First-principles data

HSE06 gives Al1 Mg2 Se4 Si1 (P3̄m1) a calculated min. direct gap of 1.34 eV, a calculated band gap with SOC of 1.25 eV, a theoretical density of 3.74 g/cm³ and a formation energy with respect to competing phases of 33 meV/atom.